According to r2SCAN on HSE06 geometries, a pair made of a Zr dopant on an Al site and an O dopant on a N site (Zr_Al–O_N) in wurtzite AlN (charge 0, spin 1, about Cs symmetry, nucleus: N with 4 Al at 1.91 to 1.93 Å and 1 Zr at 2.69 Å, 2.69 Å from the atom with the most spin) (remark: the ground state is unsure; in a test radical the isotropic part was over 25% off the all-electron value) has a ¹⁴N Fermi contact hyperfine constant of 11.7 MHz and a ¹⁴N anisotropic hyperfine constant b (A∥ = a + 2b) of -0.88 MHz.
At the r2SCAN on HSE06 geometries level, a pair made of a N-on-O antisite defect and a B dopant on a Si site (N_O–B_Si) in sinoite (Si₂N₂O) (charge -1, spin 1/2, about C1 symmetry, nucleus: N with 3 Si at 1.71 to 1.74 Å, 2.72 Å from the atom with the most spin) (remark: in a test radical the isotropic part was over 25% off the all-electron value) shows a ¹⁴N Fermi contact hyperfine constant of 9.15 MHz and a ¹⁴N anisotropic hyperfine constant b (A∥ = a + 2b) of 2.32 MHz.
According to PBEsol on HSE06 geometries, a pair made of a Mg dopant on a Ga site and a Ca dopant on a Ga site (Mg_Ga–Ca_Ga) in alpha-GaN (charge 0, spin 1, about C1 symmetry, nucleus: N with 3 Ga at 1.95 to 1.99 Å and 1 Ca at 2.27 Å, 3.85 Å from the atom with the most spin) has a ¹⁴N Fermi contact hyperfine constant of 5.62 MHz, a ¹⁴N anisotropic hyperfine constant b (A∥ = a + 2b) of 8.38 MHz, a quadrupolar coupling constant CQ for nitrogen-14 of 0.41 MHz and a Voronoi spin population of the atom of 0.362 electrons.
According to r2SCAN on HSE06 geometries, O on N's site next to O on N's site in h-BN in P63/mmc (at the measured lattice, charge -1, spin 1/2, about C1 symmetry, nucleus: N with 3 B at 1.40 to 1.45 Å, 2.39 Å from the atom with the most spin) (remark: in a test radical the isotropic part was over 25% off the all-electron value) has a ¹⁴N Fermi contact hyperfine constant of 2.46 MHz and a ¹⁴N anisotropic hyperfine constant b (A∥ = a + 2b) of 1.46 MHz.
At the HSE06 level, a pair made of a Ti dopant on a Si site and a C dopant on a Si site (Ti_Si–C_Si) in β-Si₃N₄ (charge +1, spin 1/2, about C1 symmetry, nucleus: N with 2 Si at 1.72 Å, with the most spin) shows a ¹⁴N Fermi contact hyperfine constant of 24.2 MHz, a ¹⁴N anisotropic hyperfine constant b (A∥ = a + 2b) of 37.2 MHz, a quadrupolar coupling constant CQ for nitrogen-14 of 5.16 MHz, an asymmetry parameter of the electric-field-gradient (EFG) tensor of 0.64, a Voronoi spin population of the atom of 0.782 electrons and an integrated s spin density inside the atomic PAW sphere of 0.018 electrons.